First-principles data

Q: What does r2SCAN meta-GGA give for an O atom (bonded to 1 In and 3 Zn; 3.11 Å from the defect) at interstitial H (charge -1; as H on metal; nearest metals In at 1.9 Å, Ga at 2.0 Å, Zn at 2.6 Å, Ga at 3.1 Å and Zn at 3.4 Å) in amorphous InGaZnO4 (remark: such values missed their lab check; a learned potential made the glass; usually not the lowest form at this charge)?
A: The quadrupole coupling C_Q of ¹⁷O is 3.22 MHz and the field-gradient asymmetry η is 0.16.